Simulation summary

According to HSE06 on HSE06+D3(BJ) geometries, a Mo atom (bonded to 5 S at 2.37 to 2.39 Å; 2.4 Å from the defect's centre; 2.9 Å into the monolayer MoS2 from the other interface) at an S vacancy (charge -2; spin moment 2 μB; 1.6 Å into the monolayer MoS2 from the interface) in a stack of non-crystalline Al2O3 on top of a single MoS2 monolayer (remark: one small model of the interface) has a net charge on Mo from ground-state IAO population analysis of 0.33 e.